Simulation summary

Formula & Space group & Theory & Shear modulus [GPa] & Young's modulus [GPa] & Poisson ratio & Density [g/cm³] & Hydrostatic bulk modulus [GPa] & Universal anisotropy index \\
\hline
Ca2MnTiO6 & P21/c & r2SCAN+U & 114 & 287 & 0.25 & 4.32 & 194 & 0.05 \\
Ta$_3$Te$_4$ & C2/m & r2SCAN meta-GGA & 46.9 & 116 & 0.24 & 10.3 & 72.8 & 0.58 \\